C17H14BFN2O2 (space group P2_1, monoclinic) by r²SCAN+rVV10 shifted to the HSE06 gap => n(589 nm) at 14° from c 1.83, real part of the refractive index at 589 nm with the electric field 13° off the a axis 2.18, refractive index for 589 nm light polarised parallel to the b-axis 2.30
C6H20I4N2O2Pb (space group P2_1/c, monoclinic) by r²SCAN+rVV10 => electron band mass 0.34 m_0
Ru4Hf3Mg (space group P4/mmm, tetragonal) by r²SCAN => real part of the dielectric function at 633 nm 8.6, imaginary part of the dielectric function at 633 nm 21
Zn3Cu2Ba2 (space group C2/m, monoclinic) by r²SCAN => volume-specific absorption cross-section σ_abs/V of a small sphere in H₂O (400–700 nm) 21 μm²/μm³, volume-specific absorption cross-section σ_abs/V of a small sphere in H₂O (700–1350 nm) 5.5 μm²/μm³